First-principles data

[DFT (r2SCAN)] monoclinic InGaZnO₄ (P2/m), Mn_Ga, cation-ordered cell, minimum-energy defect configuration for every charge state (remark: the supercell may bias an open shell's anisotropy; not checked against measurements): strain derivative of the defect formation energy, dE_f/dε, for biaxial tension in the (001) plane, q = +1, E_F at the VBM = 32 meV/%, slope of defect formation energy vs. tensile strain, uniaxial stress along [100], charge +1, Fermi level at the valence band edge = 29 meV/%